compound & symmetry & method & remark & electron effective mass m* [m_0] \\
\hline
LuAsS₂ & Cm, No. 8 & mTASK & - & 0.47 \\
Pb₃CdSeTe₃ & R3m, No. 160 & AM05 & - & 0.19 \\
RbCsS & R3̄m, No. 166 & PBEsol & - & 0.34 \\
MgHg2ZnS4 & R3m & PBEsol & - & 0.08 \\
Be₃CdS₃Se & Pmm2, No. 25 & r²SCAN+D3(BJ) & - & 0.39 \\
AgZn2AlS4 & I-42m & LMBJ & - & 0.28 \\
SnZr₂S₂Se₄ & P3m1, No. 156 & HSE06+D3(BJ) & - & 0.44 \\
Ag₂PAsO₆ & P1̄, No. 2 & PBEsol & - & 0.40 \\
Al₆P₅Sb & P3m1, No. 156 & r2SCAN & - & 0.35 \\
Al₂GaIn₃Sb₆ & Pmm2, No. 25 & r2SCAN & - & 0.04 \\
InTlK₂Cl₈ & I4̄, No. 82 & TASK & - & 2.94 \\
Na2ScO6Br & R-3 & rVV10 & - & 1.39 \\
InAg₂BS₄ & I4̄, No. 82 & r²SCAN+D3(BJ) & - & 0.20 \\
I₃F & Cmc2₁, No. 36 & SCAN+rVV10 & - & 0.38 \\
AgNa₂LiI₄ & I4̄2m, No. 121 & PBEsol & - & 0.32 \\
ZnBeGeSiAs₄ & I4̄, No. 82 & HSE06 & - & 0.31 \\
Al₃InP₃Sb & P3m1, No. 156 & rVV10 & doubtful: the gap is so narrow that the bands may be inverted & 0.15 \\
AcSr₂NaTeSe₃ & Pm, No. 6 & PBEsol & - & 0.43 \\
Sr₅SeS₃Te & Cm, No. 8 & r2SCAN & doubtful & 0.41 \\
CsTlIn2I4 & P2/m & mTASK & doubtful & 0.42 \\
B7NSb6 & R3 & TASK & - & 0.33 \\
YInSc₂N₄ & R3̄m, No. 166 & mBJ & - & 0.52 \\
SnMgCuNaSe₄ & I4̄, No. 82 & PBEsol & - & 0.08 \\
OsBeSi & I4mm, No. 107 & PBEsol & - & 0.52 \\